formula & system & theory & remark & segregation energy relative to a substitutional site in bulk Cu (negative = favorable segregation) [eV] \\
\hline
Co-doped Σ9 (221)[1$\bar{1}$0] symmetric tilt grain boundary of fcc Cu & replacing Cu at the most compressed boundary site, coverage of one solute atom per 0.77 nm² & r2SCAN & this method missed its lab check & 0.00 \\